PtIn2 in Fm-3m, W substituting for Pt, 1 out of 8 | optB88-vdW | density of states within about 0.4 eV of the Fermi level: 0.452 states/eV per atom
TaNi2Te2 in Pnma | r²SCAN+rVV10 | density of states within about 0.4 eV of the Fermi level: 0.468 states/eV per atom
PtRh2CoAl4 in C2/m | SG4 (remark: doubtful: the cells may differ in a second way, such as a distortion that only some of them made, so their differences needn't come from the stated change) | density of states within about 0.4 eV of the Fermi level: 0.347 states/eV per atom
Sc8BiSbTe6 in Immm | r2SCAN meta-GGA | density of states within about 0.4 eV of the Fermi level: 0.671 states/eV per atom | energy of mixing from Sc4SbTe3 and Sc4BiTe3 in the Cmmm structure: 0.092 meV/atom
HfZr3Co4Ni4In4 in P-43m | r²SCAN+rVV10 | density of states within about 0.4 eV of the Fermi level: 0.287 states/eV per atom | spin polarisation near the Fermi level: 37.65 % | largest spin moment on one atom: 1.589 μB
Pd2NiSiGe3 in Cm | r2SCAN meta-GGA | density of states within about 0.4 eV of the Fermi level: 0.371 states/eV per atom | energy of mixing from Pd2NiGe4 and Pd2NiSi4 in the R-3m structure: 8.131 meV/atom
YScCu2Ga2 in P-3m1, Zr substituting for Sc, 1 out of 6 | DFT (PBEsol) | density of states within about 0.4 eV of the Fermi level: 0.583 states/eV per atom
Pt2S2SeTe in P3m1, neutral S vacancy (site 4 of 4), simulation box of 36 atoms | r2SCAN meta-GGA | density of states within about 0.4 eV of the Fermi level: 0.209 states/eV per atom
SrAgCu2Sb2 in P-3m1, In substituting for Sb, 1 out of 8 | r2SCAN meta-GGA | density of states within about 0.4 eV of the Fermi level: 0.339 states/eV per atom
Fe5Co3B4 in Cm | BEEF-vdW | density of states within about 0.4 eV of the Fermi level: 0.774 states/eV per atom | spin polarisation near the Fermi level: -32.55 % | largest spin moment on one atom: 2.236 μB
MgLaRhSi2 in I-4m2, Al substituting for Si, 1 out of 10 | r2SCAN meta-GGA | density of states within about 0.4 eV of the Fermi level: 0.524 states/eV per atom
CaRu2BGe2 in P4/mmm, neutral Ca on the Ru site, simulation box of 24 atoms | WC | density of states within about 0.4 eV of the Fermi level: 0.326 states/eV per atom
Zr8C3N4 in C2/m | r²SCAN-L | density of states within about 0.4 eV of the Fermi level: 0.271 states/eV per atom
RuNi3Si8 in Fmmm, neutral Si vacancy (site 1 of 2), 24-atom cell | DFT (PBEsol) | density of states within about 0.4 eV of the Fermi level: 0.317 states/eV per atom
V2ZnN in R-3m, neutral V-on-Zn antisite, 28-atom cell | HSE12s | density of states within about 0.4 eV of the Fermi level: 0.431 states/eV per atom
Ta4N5 in I4/m | BEEF-vdW | density of states within about 0.4 eV of the Fermi level: 0.200 states/eV per atom